Calculations on a (110) slab of La₂AuGe (Fm3̄m) (7.9-Å-thick slab) with r²SCAN yield a surface energy of 0.79 J/m2.
Calculations on the (100) surface of Fe8Al2Si (C2/m) (15.0 Å film) with PBEsol yield a mean distance to the nearest neighbour of 2.384 Å, a distance between the film's outermost nuclei of 14.75 Å and a shortest distance between two atoms of 2.355 Å.
Calculations on a (112̄0) thin film of CuCoS₂ (slab thickness of about 12 Å, indexed in the ordered cell, Co atoms nearest the surface replaced with Ni) with HSE06 (remark: doubtful: this k-mesh is coarse for a metal) yield a work function of 5.74 eV.
Calculations on the Al(Pd)× defect (11-fold site) in HfPd₅Al (P4/mmm) (calculated in a cell of 56 atoms) with HSE06 yield a density of states within about 0.4 eV of the Fermi level of 0.118 states/eV per atom.